Simulation summary

When Ni2AgSn2 (space group No. 156) is calculated with HSE06 (remark: doubtful: it includes the strain energy of another functional's geometry), the formation energy per atom is -0.18 eV/atom.

When Mn3FeRh2 (space group No. 123) is calculated with LAK (remark: doubtful: it includes the strain energy of another functional's geometry), the formation energy per atom is -0.25 eV/atom.

When LuTiN2 (space group No. 166) is calculated with r²SCAN-L, the formation energy per atom is -1.86 eV/atom.

When PtPd2Si2 (space group No. 127) is calculated with MACE-MPA-0 (machine-learned potential), the formation energy per atom is -0.47 eV/atom.

We ran r2SCAN on Ta2TiWSi4 (space group Pmm2) and found that its formation energy per atom is -0.24 eV/atom.

We ran PBEsol on Cu2SnGeAs4 (space group No. 82) and found that its formation energy per atom is 0.03 eV/atom.

When AgCaAsO4 (space group I-4) is calculated with r2SCAN, the formation energy per atom is -1.72 eV/atom.

When Ba2SrLu4O9 (space group No. 146) is calculated with mBEEF, the formation energy per atom is -3.50 eV/atom.

We ran LDA on Y2In3Ga3N8 (space group No. 156) (remark: doubtful: it includes the strain energy of another functional's geometry) and found that its formation energy per atom is -0.73 eV/atom.

When VPtAl2 (space group No. 123) is calculated with LDA, the formation energy per atom is -0.62 eV/atom.

We ran mBEEF on TiNbAlC (space group P-3m1) and found that its formation energy per atom is -0.69 eV/atom.

We ran PET-MAD-S 1.6 (machine-learned potential) on Hg2Zn3S2Te3 (space group No. 160) and found that its formation energy per atom is -0.46 eV/atom.

We ran LAK on Al2Si2S3O3 (space group No. 1) and found that its formation energy per atom is -1.81 eV/atom.

When AuInS2 (space group No. 166) is calculated with MACE-MPA-0 (machine-learned potential), the formation energy per atom is -0.38 eV/atom.

We ran LDA on Sr2GaBiO6 (space group No. 12) and found that its formation energy per atom is -2.45 eV/atom.

We ran LDA on ZrTiV2S8 (space group No. 12) (remark: doubtful: it includes the strain energy of another functional's geometry) and found that its formation energy per atom is -1.22 eV/atom.

We ran PET-OMat-S (machine-learned potential) on NaNdSe2 (space group No. 166) and found that its formation energy per atom is -1.69 eV/atom.

When PbCd4S3Se2 (space group No. 12) is calculated with PBEsol, the formation energy per atom is -0.53 eV/atom.

We ran PBEsol on SnPbGeCSi8 (space group P1) and found that its formation energy per atom is 0.24 eV/atom.

We ran BEEF-vdW on CaYbCo4Ge4 (space group No. 65) and found that its formation energy per atom is -0.46 eV/atom.

We ran r2SCAN on MgAgInSn (space group No. 8) and found that its formation energy per atom is -0.04 eV/atom.

We ran PBEsol on Ba5Sb4 (space group No. 64) and found that its formation energy per atom is -1.09 eV/atom.

We ran r2SCAN on Au2SrSnCl6 (space group R-3) and found that its formation energy per atom is -1.16 eV/atom.

When ZnTiN2 (space group P3m1) is calculated with RPA@r²SCAN, the formation energy per atom is -0.89 eV/atom.